{"compound": "ZrSnS4", "space_group": "P2/m", "system": "sheet, 1 layer", "method": "optB88-vdW", "CBM depth below vacuum [eV]": 6.5}
{"compound": "HfSSe", "system": "I replacing S (IS) in a sheet, 14.3% I doping", "method": "RPBE", "remark": "doubtful", "workfunction [eV]": 4.5}
{"compound": "Sr3As2O8", "space_group": "R-3m", "system": "Sn substituting for As, 1 in 4", "method": "DFT-PBE", "total magnetization of the cell [Bohr magnetons]": 1, "maximum local spin moment [Bohr magnetons]": 0.266}
{"compound": "ordered Ge0.1Si0.9", "space_group": "Cm", "system": "neutral native Si interstitial (Si_i), Ge-rich limit, 30-atom supercell", "method": "AM05", "remark": "doubtful: it includes the strain energy of another functional's geometry", "ΔE_f [eV]": 3.1}